Calculated properties

clean Ni(111), ordered monolayer of the thiol C6HF5S (R-SH → RS* + ½ H2, R = pentafluorophenyl), packing density 2.75 molecules/nm², 1 per supercell by rev-vdW-DF2 (remark: this kind of calculation missed its lab check; such changes were mostly too negative; a lower structure may have been missed) → Φ_coated − Φ_uncoated -0.33 eV
OH-terminated α-cristobalite SiO₂(101) bearing 4.9 single Si–OH groups per square nanometer, C atom (in C3H9O2Si; bonded to 3 H and Si) of the adsorbed product of the step O-H* + SiMe(OMe)3 → O-SiMe(OMe)2* + MeOH, adsorbed at a surface density of 0.61 × 10¹⁴ per cm² by HSE06 ΔSCF on r2SCAN+rVV10 geometries (remark: not checked against measurements; the product may have lower forms) → core-level C 1s binding-energy shift (relative to C bonded to 3 H and Si in gaseous SiMe(OMe)3) 0.51 eV
H atom transfer from adsorbed CH₂CCHC(CH₂)O to the Al-terminated NiAl(100) surface, leaving CH₂C(O)CHCCH* by r2SCAN+rVV10//rev-vdW-DF2 (remark: the same calculation in rev-vdW-DF2 missed its lab check) → transition-state energy relative to the adsorbed reactant 0.70 eV
Mg/W co-doped tetragonal Hf₀.₅Zr₀.₅O₂ (P42/nmc) with 6.25% Mg and 6.25% W on the cation sites, zero external stress, random alloy modelled by one Hf₁₄Zr₁₄Mg₂W₂O₆₄ SQS by r2SCAN+rVV10 (remark: this method missed its lab check; the tetragonal cell is distorted, and is tetragonal only on average) → relative energy with respect to the ferroelectric Pca2_1 phase 25.5 meV per formula unit
ordered In₀.₅Al₀.₅P [#115], Cd atom occupying an In lattice site, chemical potentials referenced to the elemental phases by HSE06 (remark: not checked against measurements) → formation energy (EF = Eg/2) 0.59 eV, favoured charge state with the Fermi energy at the middle of the band gap -1 e, formation energy at the VBM for charge state 0 1.45 eV, formation energy at the VBM for charge state -1 1.72 eV
MoC [#187], Beᵢ diffusion by r2SCAN (remark: not checked against measurements) → in-plane migration barrier, (001) plane 4.66 eV, Em (3D), upper bound 6.03 eV, highest saddle-point energy along the Be diffusion path relative to bulk Be 5.06 eV
the aqueous cleavage of the Nb-O bond of NbO(OH)2-ONbO(OH)2 (a cluster model of Nb2O5) by water, 3 further explicit waters, in pure water, hydrolysis by r2SCAN-D4/SMD//B3LYP-D4 (remark: this method missed its lab check; the change with temperature is unreliable; the metal has fewer neighbors than in many solids, so may react far more easily than its film; the metal may hold too few waters; ωB97M-V's barriers on metals are below measured ones; forms with a further bridge, which can be much lower, were left out) → base-10 logarithm of the per-bond Eyring rate (s⁻¹) in neat water at 80 °C 7.1, base-10 logarithm of the per-bond Eyring rate (s⁻¹) in neat water at 160 °C 8.0
monoclinic Ga₂O₃, Sr atom occupying a Ga lattice site, octahedrally coordinated Ga site, q = -1, defect density 1e20 cm⁻³, without phonon-carrier scattering, orientation-averaged by HSE06 (partly with r2SCAN force constants) + T-matrix and Boltzmann transport (remark: the same calculation in r2SCAN missed its lab check on dopants that give free carriers; the defect's scattering is probably a little low) → κL (300 K, boundary MFP 20 nm) 4.86 W m-1 K-1, κL (300 K, boundary MFP 100 nm) 7.21 W m-1 K-1, κL (300 K, boundary MFP 1000 nm) 10.4 W m-1 K-1
orthorhombic Hf0.5Zr0.5O2(100) on amorphous SiO2, Hf atom (bonded to 6 O at 1.93 to 2.52 Å; 2.4 Å from the defect's centre; 1.4 Å into the orthorhombic Hf0.5Zr0.5O2 from the interface) at an O vacancy (charge +2; 0.4 Å into the orthorhombic Hf0.5Zr0.5O2 from the interface) in a stack by r2SCAN ΔSCF on HSE06 geometries (remark: atoms' shifts narrowly missed their lab check; one small model of the interface; the alloy is an ordered stand-in; the frozen core made Hf's shifts 21% too large in test molecules; not converged with the cell's size) → defect-induced shift in the Hf 4f binding energy of the same atom 0.27 eV
an O vacancy with added N near the interface of amorphous HfO2 on amorphous SiO2, 1.2 Å into the amorphous HfO2 from interface 1 by r2SCAN (remark: one site in one model; a metastable level in HSE06; the same calculation in HSE06 missed its lab check) → Fermi level above the amorphous HfO₂ VBM at which charge states 0 and -1 have equal formation energy 1.21 eV
NbSi₂ [#180], C40 crystal, shear plane (0001), shear direction [-12-10], cell otherwise free to relax by r2SCAN → τ_true(γ = 21%) 23.2 GPa, τ_true(γ = 21.4%) 23.1 GPa, τ_true(γ = 21.9%) 23.0 GPa, τ_true(γ = 22.3%) 22.8 GPa, τ_true(γ = 22.8%) 21.6 GPa, τ_true(γ = 24.5%) 6.65 GPa
initially bare W(100), after adsorbing 15.0 F per nm², reaction 1/2 F2(g) → F(surface), 0.80 nm² cell by RPBE//r2SCAN+rVV10 (remark: r2SCAN+rVV10 missed its lab check; r2SCAN+rVV10's magnetism here may be an artefact) → mean energy of reaction for building up this coverage from zero -3.79 eV, average reaction energy from 10.0 per nm² to this coverage -2.83 eV
amorphous indium gallium zinc oxide with an atomic ratio of In:Ga:Zn = 3:1:1, H atom (of a hydroxyl; nearest O at 0.987 and 1.75 Å; its O has Zn at 2.09 Å (which has 4 O), In at 2.19 Å (6 O), In at 2.36 Å (6 O)) at interstitial H (charge -1; as a hydroxyl; nearest metals Zn at 2.5 Å, Ga at 2.7 Å, In at 2.7 Å, Zn at 2.7 Å and In at 2.9 Å) by r2SCAN (remark: such values missed their lab check, which had only other elements; a learned potential made the glass; it may ionize in a larger cell; metals trap two of the electrons, and in HSE06 such forms are almost never as stable as charge +1) → ²H C_Q 0.228 MHz, quadrupole asymmetry parameter η 0.06
bare MgO(100), ligand transfer O* + PCl3 → O-PCl2* + Cl*, which hands Cl to a top Mg atom (originally bonded to 5 O), 1.41 nm² cell by HSE06-D3(BJ)//r2SCAN+rVV10 (remark: not checked against measurements) → adsorption energy before reaction (negative if bound) -1.89 eV, reaction energy from the separated reactants to the product -1.44 eV
zinc-blende InP [F-43m], Bi on In's site, net spin 0 μB at charge +2 and 1 μB at charge +1 by HISS + one-dimensional multiphonon theory with HSE06 coupling (remark: other routes probably dominate; such values missed their lab check badly, and real capture can be far faster) → direct multiphonon hole capture cross-section at 300 K, charge state +1 7.6e-20 cm²
gaseous TaF5(NHMe2), name: (dimethylamine)pentafluorotantalum by binary-encounter-Bethe (BEB) theory on G0W0 levels//ωB97X-D3(BJ) (remark: not checked against measurements) → total electron impact ionisation cross-section at 15 eV 0.308 Å², total electron impact ionisation cross-section at 20 eV 3.25 Å², total electron impact ionisation cross-section at 30 eV 8.80 Å², total electron impact ionisation cross-section at 50 eV 14.5 Å², total electron impact ionisation cross-section at 70 eV 16.7 Å², total electron impact ionisation cross-section at 100 eV 17.4 Å²
IrO₂ [#136], boron trapped by the iridium vacancy, relative to the defect-free crystal, B adjacent to 3 O, B₂H₆ as B source and H₂ as by-product, pure Ir as reservoir for the removed Ir by PBEsol on rescaled r2SCAN geometries (remark: not checked against measurements) → solution energy E_sol excluding zero-point energy -1.44 eV, solution energy including r2SCAN zero-point energy -1.72 eV
CHCHCCHCCH* + O* → CHCHCCHCC* + OH* on Ir(100) by rev-vdW-DF2 → C-H bond length in the transition state (breaking bond) 1.39 Å, dTS(H-O), forming bond 1.26 Å, magnitude of the TS imaginary frequency with the slab atoms held fixed 1518 1/cm, net adsorbate charge at the transition state from Bader analysis -1.36 e, ZPE correction to the forward barrier -0.11 eV
ordered Hf₀.₅Zr₀.₅O₂ [#7], La atom occupying a Zr lattice site, polar orthorhombic phase, Hf and Zr in alternate (001) planes, charge +1, spin 1, about C1 symmetry, nucleus: Hf with 7 O at 2.02 to 2.27 Å, 8.31 Å from the atom with the most spin by HSE06 (remark: a lower, rearranged state exists; the defect's images may have set the spin's place; the isotropic part lacks core polarization) → smallest-magnitude principal value of the ¹⁷⁷Hf hyperfine tensor 5.32 MHz, ¹⁷⁷Hf A-tensor eigenvalue of intermediate magnitude 5.48 MHz, principal component of A(¹⁷⁷Hf) with the largest absolute value 12.9 MHz
Ru(EtCp)2 adsorbed on Al/Ru-terminated RuAl(110) by detailed balance with unit sticking on r2SCAN+rVV10//rev-vdW-DF2 (remark: the same calculation in rev-vdW-DF2 missed its lab check on binding energies; the slab's lower magnetic state isn't used) → log10 of the desorption rate constant in s⁻¹ at 200 °C 1.9, log10 of the desorption rate constant in s⁻¹ at 300 °C 4.7, log10 of the desorption rate constant in s⁻¹ at 400 °C 6.6
MgZnSe2 [P-4m2], interstitial Co, an ordered alloy by HSE06 (remark: a lower state may be missing; a further charge may be stable; this method missed its lab check) → maximum stable charge state 2 e, lowest value of q among the stable charge states 0.00 e
V_As near the interface of coherently strained In₀.₅Al₀.₅As on In₀.₅Ga₀.₅As(001), 3.7 Å into In₀.₅Ga₀.₅As from interface 1, local environment 2 Ga + 2 In by HISS (remark: one site in one model; shallow levels aren't counted) → stable charge state across the In₀.₅Ga₀.₅As band gap 1 e
Ta [#136], H interstitial, another low-energy configuration, H with 4 neighboring Ta, 1.87 Å from the closest Ta site of the perfect crystal by r2SCAN+rVV10 on rescaled r2SCAN geometries (remark: not checked against measurements) → ZPE-uncorrected site energy measured from the r2SCAN-preferred hydrogen site (4-fold coordinated by tantalum) 0.13 eV
a-InZnO (In:Zn = 1:3), Zn atom (bonded to 4 O at 1.91 to 1.99 Å), pristine, quenched model 6 by r2SCAN (remark: such values missed their lab check; a learned potential made the glass) → ⁶⁷Zn NQCC (C_Q) 22.3 MHz, quadrupole asymmetry parameter η 0.12